Computed values

1. WRh3Zn2 in P4/mmm, no. 123: DFT (r2SCAN) bulk modulus B 227 GPa
2. K3BrF6 in P21/c, no. 14: DFT (r2SCAN) ΔE(VB1–VB2) 0.00 eV